With r2SCAN on HSE06 geometries, we obtain for a pair made of boron on the aluminum site and an aluminum monovacancy (B_Al–V_Al) in Al1 N1 (charge 0, spin 3/2, about C1 symmetry, nucleus: Al with 4 N at 1.86 to 1.91 Å, 5.28 Å from the atom with the most spin) (remark: the isotropic part lacks core polarization) an a_iso(²⁷Al) of -8.56 MHz and a b(²⁷Al) = (A∥ − A_iso)/2 of 0.25 MHz.

Calculations on nitrogen in an interstitial position (N_i) in alpha-Al2O3 (charge +2, spin 1/2, about C1 symmetry, nucleus: Al with 6 O at 1.84 to 2.03 Å, 2.6 Å from the atom with the most spin) with r2SCAN on HSE06 geometries (remark: a lower, rearranged state exists; the isotropic part lacks core polarization) yield an a_iso(²⁷Al) of 19.0 MHz and a b(²⁷Al) = (A∥ − A_iso)/2 of 1.79 MHz.